{"compound": "m-HfO2", "system": "point defect Be_Hf, charge -1, spin 1/2, about C1 symmetry, nucleus: Hf with 7 O at 2.03 to 2.24 Å, 2.24 Å from the atom with the most spin", "method": "DD-PBE0 on HSE06 geometries", "remark": "this charge is never the stable one", "net spin on the atom (in its Voronoi cell) [electrons]": -0.005}
{"compound": "hydrogen interstitial (H_i) in a-In-Ga-Mg-O with In:Ga:Mg = 1:1:1", "system": "number of atoms: 154, sample index: 1, Fermi level: CBM, reference: ½H2", "method": "HSE06 (relaxed in HSE06)", "remark": "a learned potential made the glass; not checked against measurements; includes a lasting rearrangement of the glass", "formation energy at the most stable site (charge -1, as a hydroxyl beside two trapped electrons) [eV]": -0.85}
{"compound": "wurtzite GaN", "space_group": "P63mc", "system": "interstitial Pt, charge +4, atom: Ga with 4 N at 1.82 to 2.19 Å, 1 Pt at 2.45 Å and 1 Ga at 2.61 Å, 2.5 Å from the defect", "method": "PBEsol ΔSCF on r2SCAN geometries", "remark": "such values missed their lab check, which had only other elements", "core-level Ga 2p binding-energy shift (relative to the perfect crystal) [eV]": 2.39}
{"compound": "gas-phase reaction Ta(CH3)2(OH)Cl2 + H2O → Ta(CH3)(OH)2Cl2 + CH4", "method": "ωB97M-V//ωB97X-D3(BJ)", "Eckart tunneling factor at the highest transition state (100 °C)": 3.2, "Eckart tunneling factor at the highest transition state (200 °C)": 2, "Eckart tunneling factor at the highest transition state (300 °C)": 1.6, "Eckart tunneling factor at the highest transition state (400 °C)": 1.4}
{"compound": "Be_Ta in a-Ru50Ta50", "system": "averaged over sites", "method": "RPBE on r2SCAN geometries", "remark": "not checked against measurements; a learned potential made the glass; only 2 sites gave a value", "substitution energy (against bulk Be and bulk Ta) [eV]": 0.62}
{"compound": "tetragonal Ta4N5", "space_group": "I4/m, tetragonal", "system": "interstitial yttrium diffusion", "method": "optB86b-vdW on r2SCAN geometries", "remark": "not checked against measurements; a lower path may be missing", "migration barrier (along [001]) [eV]": 5.16, "upper bound on the migration barrier (in all three dimensions) [eV]": 5.31, "solution energy at the highest saddle (against bulk Y) [eV]": 4.87}
{"compound": "cubic rocksalt (B1) Zn0.67Mg0.33O doped with lanthanum on 4.17% of the cation sites, charge-balanced by vacancies on 2.08% of the cation sites", "system": "no applied stress, one SQS realization with cell contents Zn29Mg16La2O48", "method": "DFT (r2SCAN)", "remark": "the same calculation in r2SCAN+rVV10 missed its lab check", "energy relative to the wurtzite phase [meV per formula unit]": 81.7}
{"compound": "amorphous In-Zn oxide (In:Zn = 2:1)", "system": "O atom (neighbours Zn at 2.04 Å (which has 4 O), In at 2.14 Å (6 O), In at 2.17 Å (6 O), In at 2.21 Å (6 O)), defect-free, quenched sample 8, 1 eV broadening, energy scale calibrated to ZnO's measured peak", "method": "LAK with a full core hole on r2SCAN geometries", "remark": "such values missed their lab check; a learned potential made the glass", "onset of the O K-edge absorption (where the cross-section reaches 0.25 Mb) [eV]": 531.76, "centroid of the O K-edge absorption (over 528 to 548 eV) [eV]": 538.41, "peak energy of the O K-edge absorption (1st of 3 peaks) [eV]": 533.6, "peak energy of the O K-edge absorption (2nd of 3 peaks) [eV]": 535.9, "peak energy of the O K-edge absorption (3rd of 3 peaks) [eV]": 537.9}